Computed values

When BaSrAuBi (space group F4̄3m) is calculated with DFT (PBEsol) (remark: doubtful), the static dielectric constant is 40.1.

When PbMg4SeTe4 (space group I4/mmm) (at 4 GPa) is calculated with DFT (PBEsol) (remark: doubtful), the static dielectric constant is 26.3.